Simulation summary

orthorhombic ordered Hf2In0.5Al0.5 (#65) by hybrid DFT (HSE06) (remark: doubtful: it includes the strain energy of another functional's geometry) → formation energy -0.25 eV per atom